Compound & Case & Theory & Remark & Result \\
\hline
amorphous form of InGaZnO$_{4}$ & O atom (neighbours Ga at 1.91 Å (which has 5 O), In at 2.11 Å (5 O), In at 2.15 Å (6 O); 2.41 Å from the defect) at an O vacancy (charge 0; the missing O was bonded to 1 In and 3 Ga; nearest metals Ga at 1.8 Å, Ga at 2.3 Å, Ga at 2.3 Å, In at 2.4 Å and Ga at 3.6 Å) & r²SCAN ΔSCF & not checked against measurements; a learned potential made the glass; it may ionize in a larger cell & O 1s chemical shift in binding energy, referenced to the average of all O sites in the defect-free film -0.50 eV \\
amorphous indium gallium zinc oxide with an atomic ratio of In:Ga:Zn = 1:2:1 & O atom (neighbours Ga at 1.81 Å (which has 4 O), Ga at 1.89 Å (5 O), Zn at 2.07 Å (5 O), Zn at 2.43 Å (5 O); 2.55 Å from the defect) at an O vacancy holding one H (charge -1; as H on metal; the missing O was bonded to 1 In, 2 Ga and 1 Zn; nearest metals Ga at 1.6 Å, In at 1.8 Å, Ga at 2.1 Å, Zn at 2.6 Å and Zn at 3.6 Å) & LAK ΔSCF on r²SCAN geometries & not checked against measurements; a learned potential made the glass; metals trap two of the electrons, and in HSE06 such forms are almost never as stable as charge +1; without the cell's charged background, about 0.2 eV higher per unit of positive charge & O 1s chemical shift in binding energy, referenced to the average of all O sites in the defect-free film -0.76 eV \\
HfO2 on Ge(001) & O atom (bonded to 3 Hf at 2.16 to 2.23 Å; 1.5 Å into the amorphous HfO2 from the interface) in a stack & PBEsol ΔSCF on HSE06 geometries & atoms' shifts narrowly missed their lab check; one small model of the interface & O 1s CLS vs. mean BE inside a-HfO$_{2}$ -0.81 eV; initial-state (IS) term of the O 1s core-level shift (CLS) with the mean line inside the amorphous HfO$_{2}$ taken as zero -0.42 eV; O 1s binding-energy shift due to final-state effects (reference: average line inside the amorphous HfO$_{2}$ film) -0.39 eV \\
HfO$_{2}$ (monoclinic, (001) orientation) on SiO$_{2}$ (amorphous) & O atom (bonded to 1 Si at 1.68 Å and 2 Hf at 2.20 to 2.23 Å; 4.1 Å from the defect's centre; at the interface) at an O vacancy with added 2 H (charge +4; 0.9 Å into the amorphous SiO2 from the interface) in a stack & PBEsol ΔSCF on HSE06 geometries & atoms' shifts narrowly missed their lab check; one small model of the interface; includes a wider rearrangement of the stack; atoms move off their sites; the passivant doesn't stay bonded at the defect; the defect has rebonded away from its first site & O 1s core-level shift (CLS) referenced to the same atom in the defect-free cell 2.96 eV; initial-state term of ΔE$_{B}$(O 1s) relative to the same atom in the defect-free model 2.45 eV; O 1s ΔBE, final-state part (with defect minus without, same atom) 0.51 eV \\
amorphous indium gallium zinc oxide with an atomic ratio of In:Ga:Zn = 2:1:3 & O atom (neighbours Ga at 1.84 Å (which has 4 O), Zn at 1.95 Å (4 O), In at 2.19 Å (6 O); 3.5 Å from the defect) at an O vacancy holding one H (charge -1; as H on metal; the missing O was bonded to 1 In, 1 Ga and 2 Zn; nearest metals In at 1.9 Å, Ga at 1.9 Å, Zn at 2.4 Å, Zn at 2.4 Å and Zn at 3.4 Å) & LAK ΔSCF on r²SCAN geometries & not checked against measurements; a learned potential made the glass; it may ionize in a larger cell; metals trap two of the electrons, and in HSE06 such forms are almost never as stable as charge +1; without the cell's charged background, about 0.2 eV higher per unit of positive charge & O 1s chemical shift in binding energy, referenced to the average of all O sites in the defect-free film -0.07 eV \\
amorphous In$_{2}$O$_{3}$ capped with amorphous HfO$_{2}$ & O atom (bonded to 4 In at 2.19 to 2.26 Å; 5.6 Å into the amorphous In2O3 from the interface) in a stack & r²SCAN ΔSCF on HSE06 geometries & atoms' shifts narrowly missed their lab check; one small model of the interface & O 1s CLS vs. mean BE inside a-In$_{2}$O$_{3}$ -0.41 eV \\
amorphous In$_{3}$GaZn$_{2}$O$_{8}$ capped with amorphous HfO$_{2}$ & O atom (bonded to 3 Hf at 2.04 to 2.15 Å; 4.3 Å into the amorphous HfO2 from the interface) in a stack & r²SCAN ΔSCF on HSE06 geometries & atoms' shifts narrowly missed their lab check; one small model of the interface; includes this model's interface dipole & O 1s CLS vs. mean BE inside a-In$_{3}$GaZn$_{2}$O$_{8}$ -0.05 eV \\
amorphous In-Ga-Zn oxide (In:Ga:Zn = 2:2:1) & O atom (of a hydroxyl; neighbours In at 2.16 Å (which has 5 O), In at 2.24 Å (6 O), In at 2.30 Å (6 O); H at 1.020 Å; 1.02 Å from the defect) at interstitial H (charge +1; as a hydroxyl; nearest metals In at 2.3 Å, In at 2.6 Å, In at 2.7 Å, In at 2.7 Å and Ga at 3.0 Å) & r²SCAN ΔSCF & a learned potential made the glass; includes a lasting rearrangement of the glass; without the cell's charged background, about 0.2 eV higher per unit of positive charge & O 1s chemical shift in binding energy, referenced to the average of all O sites in the defect-free film 1.26 eV \\
β-gallium oxide & oxygen divacancy (Vac$_{O}$–Vac$_{O}$), charge +2, on the O site with 3 Ga at 1.84 to 1.94 Å, atom: O with 4 Ga at 1.93 to 2.10 Å, 2.5 Å from the defect & HSE06 ΔSCF on r²SCAN geometries & such values missed their lab check & ΔE$_{B}$(O 1s) relative to the same site in the perfect lattice 1.07 eV; O 1s core-level shift with respect to the site-averaged pristine bulk value 1.17 eV \\
hydroxylated α-cristobalite SiO$_{2}$(101) (single silanols, 4.9 OH/nm²) & O atom (in C2H8NOSi; bonded to H and Si; accepting an H bond from O, donating an H bond to O) of the adsorbed product of the step O-SiH(NMe2)2* + H2O → O-SiH(NMe2)(OH)* + HNMe2 (earlier: SiH(NMe2)3 binds at O-H and loses NMe2 as HNMe2), areal coverage of 0.61 per square nanometer & r²SCAN ΔSCF on r²SCAN+rVV10 geometries & not checked against measurements; the product may have lower forms & XPS chemical shift of O 1s vs. O bonded to 2 H in H$_{2}$O(g) -1.54 eV; initial-state O 1s chemical shift referenced to O bonded to 2 H atoms in the free H$_{2}$O molecule 0.59 eV; final-state contribution to the O 1s core-level shift relative to O bonded to 2 H in gas-phase H$_{2}$O -2.13 eV \\
amorphous indium gallium zinc oxide with an atomic ratio of In:Ga:Zn = 1:3:2 & O atom (of a hydroxyl; neighbours Zn at 2.04 Å (which has 4 O), In at 2.13 Å (5 O), Zn at 2.36 Å (5 O); H at 0.971 Å; 0.97 Å from the defect) at interstitial H (charge +1; as a hydroxyl; nearest metals Zn at 2.4 Å, Zn at 2.5 Å, In at 2.6 Å, Zn at 2.7 Å and Zn at 3.0 Å) & r²SCAN ΔSCF & a learned potential made the glass; without the cell's charged background, about 0.2 eV higher per unit of positive charge & O 1s chemical shift in binding energy, referenced to the average of all O sites in the defect-free film 1.26 eV \\
clean (110) surface of InP & O atom (bonded to H and C, and to In of the surface) of intact adsorbed MeOH, areal coverage of 0.68 per square nanometer & PBEsol ΔSCF on r²SCAN+rVV10 geometries & not checked against measurements & shift in oxygen 1s binding energy from that of oxygen bonded to hydrogen and carbon in methanol vapour -0.94 eV \\
amorphous InGaZnO$_{4}$ capped with amorphous HfO$_{2}$ & O atom (bonded to 1 Ga at 1.83 Å and 2 In at 2.02 to 2.21 Å; 2.8 Å from the defect's centre; 5.1 Å into the amorphous InGaZnO4 from the interface) at an O vacancy (charge +2; 5.2 Å into the amorphous InGaZnO4 from the interface) in a stack & r²SCAN ΔSCF on HSE06 geometries & atoms' shifts narrowly missed their lab check; one small model of the interface; includes a wider rearrangement of the stack; atoms move off their sites & O 1s core-level shift (CLS) referenced to the same atom in the defect-free cell 0.87 eV \\
amorphous In-Zn oxide (In:Zn = 1:5) & O atom (neighbours Zn at 1.91 Å (which has 4 O), Zn at 2.00 Å (4 O), Zn at 2.01 Å (4 O), Zn at 2.05 Å (4 O)), defect-free, quenched sample 2 & HSE06 ΔSCF on r²SCAN geometries & not checked against measurements; a learned potential made the glass & O 1s chemical shift in binding energy, referenced to the average of all O sites in the defect-free film -0.24 eV \\
amorphous indium gallium zinc oxide with an atomic ratio of In:Ga:Zn = 1:1:2 & O atom (of a hydroxyl; neighbours Ga at 2.04 Å (which has 5 O), Zn at 2.12 Å (4 O), Zn at 2.16 Å (4 O); H at 0.969 Å; 0.97 Å from the defect) at interstitial H (charge -1; as a hydroxyl; nearest metals Ga at 2.3 Å, Zn at 2.4 Å, Zn at 2.5 Å, Zn at 2.5 Å and In at 3.1 Å) & HSE06 ΔSCF on r²SCAN geometries & a learned potential made the glass; it may ionize in a larger cell; metals trap two of the electrons, and in HSE06 such forms are almost never as stable as charge +1; without the cell's charged background, about 0.2 eV higher per unit of positive charge & O 1s chemical shift in binding energy, referenced to the average of all O sites in the defect-free film 1.92 eV \\
amorphous InGaZnO$_{4}$ capped with amorphous SiO$_{2}$ & O atom (bonded to 2 Si at 1.63 Å with an angle of 131°; 4.9 Å from the defect's centre; 5.5 Å into the amorphous SiO2 from the interface) at an O vacancy (charge 0; 3.0 Å into the amorphous SiO2 from the interface) in a stack & r²SCAN ΔSCF on HSE06 geometries & atoms' shifts narrowly missed their lab check; one small model of the interface; includes this model's interface dipole & core-level shift (CLS) of O 1s from its mean binding energy inside the pristine (defect-free) amorphous InGaZnO$_{4}$ 1.53 eV \\
SiO$_{2}$/strained-Si$_{0.75}$Ge$_{0.25}$(001) (in-plane lattice constant of Si) & O atom (bonded to 2 Si at 1.64 to 1.65 Å with an angle of 152°; 1.5 Å from the defect's centre; 1.0 Å into the amorphous SiO2 from the interface) at a Ge vacancy (charge 0; 0.5 Å into the Si0.75Ge0.25 from the interface) in a stack & PBEsol ΔSCF on HSE06 geometries & atoms' shifts narrowly missed their lab check; one small model of the interface; the alloy is an ordered stand-in; atoms move off their sites & core-level shift (CLS) of O 1s from its mean binding energy inside the pristine (defect-free) amorphous SiO$_{2}$ -0.59 eV; O 1s core-level shift in the initial-state approximation, relative to the average for atoms inside the amorphous SiO$_{2}$ in the absence of the defect 0.28 eV; final-state contribution to the O 1s core-level shift relative to the mean line inside defect-free amorphous SiO$_{2}$ -0.87 eV \\
pristine Ru(0001) & O atom (in C13H17HfO; bonded to C and Hf, and to Ru of the surface) of reacted Hf(MeCp)2Me(OMe) (split into C13H17HfO (on Ru) and CH3 (on Ru)), areal coverage of 0.63 per square nanometer & RPBE ΔSCF on r²SCAN+rVV10 geometries & not checked against measurements; other products may be lower & core-level O 1s binding-energy shift (relative to O bonded to C and Hf in gaseous Hf(MeCp)2Me(OMe), after adding the adsorbate-free surface's work function) 0.18 eV \\
HfO$_{2}$/GaAs(110) & O atom (bonded to 1 Ga at 1.97 Å and 2 Hf at 2.05 to 2.08 Å; 0.6 Å into the amorphous HfO2 from the interface) in a stack & r²SCAN ΔSCF on HSE06 geometries & atoms' shifts narrowly missed their lab check; one small model of the interface & O 1s CLS vs. mean BE inside a-HfO$_{2}$ -0.15 eV \\
amorphous HfO$_{2}$ bearing 6.7 OH groups per square nanometer & O atom (bonded to C and Hf; accepting an H bond from O) of intact adsorbed Hf(OMe)4, areal coverage of 0.84 per square nanometer & HSE06 ΔSCF on r²SCAN+rVV10 geometries & not checked against measurements; one small patch, and a learned potential made the glass & O 1s binding energy shift relative to O bonded to C and Hf in gas-phase Hf(OMe)4 -0.98 eV \\
amorphous oxide of In and Zn in the atomic ratio 1:2 & O atom (of those within 4 Å) whose 1s level changes most at interstitial H (charge -1) & HSE06 ΔSCF on r²SCAN geometries & not checked against measurements; a learned potential made the glass; without the cell's charged background, about 0.2 eV higher per unit of positive charge; some sites may ionize in a larger cell; some sites aren't minima in HSE06; some sites include a lasting rearrangement of the glass; most sites probably have a lower form & average O 1s chemical shift from the mean oxygen binding energy in the defect-free film (8 sites) -0.10 eV; O 1s core-level shift (CLS) from the mean O 1s BE of the defect-free film, minimum across 8 sites -0.53 eV; maximum ΔE$_{B}$(O 1s) over 8 sites, referenced to the mean for O in the defect-free film 0.34 eV \\
clean (100) facet of the cubic polymorph of TaN (distorted structure) & O atom (in OH; bonded to H, and to Ta of the surface) of reacted acetylacetone (enol) (split into C5H7O (on Ta) and OH (on Ta)), areal coverage of 0.65 per square nanometer & r²SCAN ΔSCF on r²SCAN+rVV10 geometries & not checked against measurements; the thin slab distorts; the surface is metastable, as it has a lower form; the slab is probably too thin, so it may be 0.4 eV off; other products may be lower & core-level O 1s binding-energy shift (relative to O bonded to H and C in gaseous Hacac, after adding the adsorbate-free surface's work function) -4.21 eV; initial-state part of the O 1s shift (relative to O bonded to H and C in gaseous Hacac, after adding the adsorbate-free surface's work function) -1.46 eV; final-state (screening) part of the O 1s shift (relative to O bonded to H and C in gaseous Hacac, after adding the adsorbate-free surface's work function) -2.75 eV \\
bixbyite indium oxide & hafnium-vacancy pair (Hf$_{In}$–Vac$_{In}$), charge -2, on the In site with 6 O at 2.18 Å and the In site with 6 O at 2.13 to 2.23 Å, atom: O with 1 Hf at 2.05 Å and 2 In at 2.07 to 2.11 Å, 2.1 Å from the defect & r²SCAN ΔSCF & such values missed their lab check & O 1s core-level shift relative to the perfect crystal -1.01 eV; O 1s BE shift due to initial-state effects, relative to the perfect lattice -1.25 eV; ΔE$_{B}$(O 1s) due to final-state effects (vs. the pristine host) 0.24 eV \\
amorphous oxide of In and Zn in the atomic ratio 1:1 & O atom (neighbours Zn at 1.90 Å (which has 4 O), Zn at 1.96 Å (4 O), In at 2.18 Å (5 O), In at 2.44 Å (6 O); 1.56 Å from the defect) at an O vacancy (charge +2; the missing O was bonded to 3 In and 2 Zn; nearest metals In at 2.0 Å, In at 2.4 Å, Zn at 2.5 Å, Zn at 2.7 Å and In at 2.7 Å) & LAK ΔSCF on r²SCAN geometries & not checked against measurements; a learned potential made the glass; without the cell's charged background, about 0.2 eV higher per unit of positive charge & O 1s chemical shift in binding energy, referenced to the average of all O sites in the defect-free film 0.20 eV \\